{"compound": "HfTi3Si4", "space_group": "Pm", "system": "(001) biaxial strain, ε∥ = +2.4%, ε⊥ = 0", "method": "DFT (PBE)", "remark": "doubtful", "energy difference ΔE with respect to the unstrained lattice [meV atom⁻¹]": 18.25}
{"compound": "Ga3Al2Sb5", "space_group": "Imm2", "method": "r2SCAN meta-GGA", "a-axis length [Å]": 4.355, "unit-cell edge length b [Å]": 21.77, "c [Å]": 6.153, "theoretical density [g cm⁻³]": 4.965, "average nearest-neighbour interatomic distance [Å]": 2.661}
{"compound": "ScLuAl2S6", "space_group": "P21/c", "method": "SevenNet-0 (machine-learned potential)", "remark": "without LO-TO splitting", "top zone-centre optical mode [cm^-1]": 407}
{"compound": "Ta3Mo3N4", "space_group": "P4mm", "system": "[110] axis strained by +1%, remaining dimensions unchanged", "method": "r2SCAN meta-GGA", "lowest ω_opt(Γ) (< 0 if imaginary) [cm^-1]": 68.23}
{"compound": "BiSb3S6", "system": "sheet", "method": "revPBE", "remark": "doubtful", "ionization energy [eV]": 5.2}
{"compound": "LiAg2", "space_group": "P2/m", "system": "ε_[010] = +0.5%, uniaxial", "method": "DFT (PBE)", "density of electronic states g(E) within roughly 0.2 eV on either side of the Fermi level [states/eV per atom]": 0.251}
{"compound": "WRuIr2", "space_group": "Pmm2", "method": "DFT (PBEsol)", "mean atomic volume [Å³ per atom]": 14}
{"compound": "InAuO", "space_group": "Cmme", "system": "9 GPa", "method": "DFT (PBEsol)", "density of electronic states g(E) within roughly 0.4 eV on either side of the Fermi level [states/eV per atom]": 0.144}
{"compound": "Ag9InSb2", "space_group": "P-6m2", "method": "revPBE", "density of electronic states g(E) within roughly 0.4 eV on either side of the Fermi level [states/eV per atom]": 0.324}
{"compound": "Tb2Fe3MnGe4", "space_group": "P-4m2", "method": "DFT (PBE)", "mean atomic volume [Å³ per atom]": 16}
{"compound": "CaFe2Si4O12", "space_group": "C2", "method": "PBE+U", "mean atomic volume [Å³ per atom]": 12}
{"compound": "GST-124", "system": "2D slab", "method": "PW91", "theoretical direct gap Eg,dir [eV]": 0.564}
{"compound": "VRe3P4", "space_group": "Pmm2", "method": "PET-OMat-S (machine-learned potential)", "mean atomic volume [Å³ per atom]": 14}
{"compound": "bismuth iron oxide", "space_group": "R3c", "method": "r2SCAN meta-GGA", "remark": "not the ground state; doubtful: it includes the strain energy of another functional's geometry", "E_f [eV/atom]": -1.4}
{"compound": "MoSSe", "space_group": "P-6m2", "system": "(0001) in-plane biaxial strain of -0.8%", "method": "PBE+D3(BJ)", "a-axis length [Å]": 3.185, "c [Å]": 12.44, "theoretical density [g cm⁻³]": 6.293, "average nearest-neighbour interatomic distance [Å]": 2.459, "shortest Mo–X distance (X in the first shell) [Å]": 2.407, "maximum first-shell bond length around molybdenum [Å]": 2.511}
{"compound": "AgLiCl2", "space_group": "R-3m", "method": "MACE-MPA-0+D3(BJ) (machine-learned potential)", "remark": "without LO-TO splitting", "top zone-centre optical mode [cm^-1]": 291}